First-principles data

| compound | symmetry | system | method | remark | E_surf [J/m^2] |
|---|---|---|---|---|---|
| SrAg2GaGe | I4mm | (100) surface, 9.0 Å film | OFR2 | doubtful: it includes the strain energy of another functional's geometry | 0.95 |
| Sc2RuSn (110) surface | P4/mmm | film thickness 4.5 Å | HSE03 | doubtful: it includes the strain energy of another functional's geometry | 1.38 |
| SrMg2CrN4 (010) surface | Pmn2_1 | film thickness 11.2 Å | SevenNet-0 (machine-learned potential) | - | 0.75 |
| Ta2Nb2CN3 (11-20) surface | P-3m1 | film thickness 6.1 Å | DFT-r2SCAN | - | 2.54 |
| ordered InAs0.5Sb0.5 (010) surface | C2/m | film thickness 10.1 Å | DFT (LDA) | doubtful: it includes the strain energy of another functional's geometry | 0.57 |
| Co4ZnGa3 (110) surface | P4/mmm | film thickness 10.0 Å | DFT-r2SCAN | - | 1.90 |
| Nb5W4Al (101) surface | P4/mmm | film thickness 9.5 Å | DFT-PBEsol | - | 3.28 |
| Tl2ReCl6 (111) surface | Fm-3m | film thickness 5.6 Å | BLYP | not the ground state; doubtful: it includes the strain energy of another functional's geometry | 0.04 |
| potassium chromium disulfide (KCrS2) | P-3m1 | (10-10) surface, film thickness 6.2 Å | DFT-HSE06 | - | 0.51 |
| Ni2Ag2In5Bi | P3m1 | (11-20) surface, 4.5 Å film | DFT-r2SCAN | - | 0.55 |
| Ba2ThS6 | P42/nmc | (100) surface, 10.9 Å film | PET-OMat-S (machine-learned potential) | - | 0.39 |
| Mg5Pd6Sn (001) surface | P2/m | film thickness 19.9 Å | SevenNet-0 (machine-learned potential) | doubtful | 1.11 |
| Pt2PdIn4 (10-11) surface | R-3m | film thickness 7.2 Å | HISS | doubtful: it includes the strain energy of another functional's geometry | 0.82 |
| Hf3Ru2Ir | P4/mmm | (101) surface, 9.2 Å film | DFT-PBEsol | - | 2.70 |
| In5N2As2Sb (11-20) surface | R3m | film thickness 8.0 Å | DFT-PBEsol | - | 0.25 |
| Ni8InSn2 (001) surface | Immm | film thickness 10.9 Å | DFT-HSE06 | doubtful: it includes the strain energy of another functional's geometry | 1.86 |